Simulation summary

Within r2SCAN+rVV10, a gain peak (mostly the antisymmetric deformation of CH3 bonded to N) in the infrared difference spectrum (after less before, reacting groups only, field normal to the surface, 20 cm-1 line width) of the step Ta(NMe2)5 → Ta(NMe2)4* + NMe2* on bare ruthenium (0001) substrate (1.0 nm² cell) (remark: not checked against measurements; the product may have lower forms) is found to have an IR intensity gain per cell, expressed as a single line of equal peak height of 5.5 km/mol. A gain peak (mostly the Si-H stretch of SiH bonded to Ge and two Si) in the infrared difference spectrum (after less before, reacting groups only, field normal to the surface, 20 cm-1 line width) of the step B2H6(g) → BH3* + BH3(g) (at two bonded surface atoms (bare Ge and bare Ge)) on Si(110) surface with all other sites capped by H (1.3 nm² cell) was studied in r2SCAN+rVV10 (remark: not checked against measurements; the product may have lower forms), where its IR intensity gain per cell, expressed as a single line of equal peak height equals 7.0 km/mol. Within r2SCAN+rVV10, a gain peak (mostly the O-H stretch of OH bonded to Si) in the infrared difference spectrum (after less before, reacting groups only, field normal to the surface, 20 cm-1 line width) of the step La-O-H* + HfCl4 → La-O-HfCl3* + HCl (earlier: LaCp3 binds at O-H and loses Cp as CpH, then H2O replaces the grafted group's Cp with OH, releasing CpH (twice)) on α-cristobalite SiO2(101) surface with 4.9 single silanol groups per nm² (1.6 nm² cell) (remark: not checked against measurements; other bonds also changed, which the equation doesn't show; the product may have lower forms) is found to have an IR intensity gain per cell, expressed as a single line of equal peak height of 14 km/mol. A gain peak (mostly the Si-H stretch of SiH2 bonded to two O; the higher in wavenumber of 2 such) in the infrared difference spectrum (after less before, reacting groups only, field normal to the surface, 20 cm-1 line width) of the step O-H* + O-SiH2(NHtBu)* → (O)2SiH2* + tBuNH2 (earlier: SiH2(NHtBu)2 binds at O-H and loses NHtBu as tBuNH2) on amorphous InGaZnO4 surface carrying 6.9 × 10¹⁴ OH/cm² (1.2 nm² cell) was studied in r2SCAN+rVV10 (remark: not checked against measurements; one small patch, and a learned potential made the glass; the product may have lower forms), where its IR intensity gain per cell, expressed as a single line of equal peak height equals 110 km/mol.